Computed values

HSE06 gives a sodium–titanium defect pair (Na_Mg–Ti_Mg) in rock-salt magnesium oxide (charge 0, spin 1/2, about Cs symmetry, nucleus: Na with 6 O at 2.19 to 2.24 Å, part of the defect, 2.97 Å from the atom with the most spin) (remark: the isotropic part lacks core polarization) a smallest-magnitude principal value of the ²³Na hyperfine tensor of -0.96 MHz, a ²³Na A-tensor eigenvalue with the second-largest absolute value of -1.03 MHz and a ²³Na A-tensor eigenvalue with the largest absolute value of 1.44 MHz.